Computed values

Zn at the symmetric Σ9 (221)[1-10] tilt GB in Mo (bcc), solute in place of Mo, solute density per area 3.36 nm⁻² by PBEsol + Landauer transport (remark: the same calculation in r2SCAN missed its lab check on pure metals' clean boundaries; may not be converged) -> added area-specific resistance vs. the undoped boundary 0.132 fΩ m², specific resistance 0.978 fΩ m², ⟨R⟩, average electron reflection probability 54.8 %, conductance per area from the Landauer formula 0.5600 ×10¹⁵ S/m²
wurtzite aluminium nitride [P6₃mc], O-for-N substitution (O_N), q = -1, O relaxed off-site, no electron–phonon scattering, defect density 1e20 cm⁻³ by r²SCAN + T-matrix and Boltzmann transport (remark: this method missed its lab check on dopants that give free carriers; the defect's scattering is probably a little low) -> mode-averaged phonon-defect scattering rate at 2 THz with only the interatomic force constants (IFCs) perturbed 18 ns⁻¹, mode-averaged phonon-defect scattering rate at 3 THz with only the interatomic force constants (IFCs) perturbed 120 ns⁻¹, mode-averaged phonon-defect scattering rate at 4 THz with only the interatomic force constants (IFCs) perturbed 32 ns⁻¹, mode-averaged phonon-defect scattering rate at 6 THz with only the interatomic force constants (IFCs) perturbed 120 ns⁻¹, mode-averaged phonon-defect scattering rate at 8 THz with only the interatomic force constants (IFCs) perturbed 110 ns⁻¹, mode-averaged phonon-defect scattering rate at 12 THz with only the interatomic force constants (IFCs) perturbed 120 ns⁻¹
bare W(110) surface, full inhibitor layer of 1,3-diisopropylimidazol-2-ylidene (bound by IiPr → C9H15N2* + ½ H2), 1.48 nm² slab cell, inhibitor loading 1.3 molecules/nm² by r²SCAN+rVV10 (remark: this method missed its lab check on layers' densities and losses) -> mean per-molecule reaction energy (ΔE) -3.75 eV, reaction energy for reinstating the most weakly bound molecule in the layer -3.65 eV
reaction HN(CH3)2* → N(CH3)2* + H* on Si-terminated tetragonal MoSi2(112) precovered with 2.4 N(CH3)2 per nm², 1.24 nm² of surface per periodic cell by harmonic transition-state theory on RPBE//rev-vdW-DF2 -> lg(k_fwd/s⁻¹) at 200 °C 2.7, lg(k_fwd/s⁻¹) at 300 °C 4.5, lg(k_fwd/s⁻¹) at 400 °C 5.8, log10 of the reverse rate constant in s⁻¹ at 300 °C, per site at unit coverages 0.9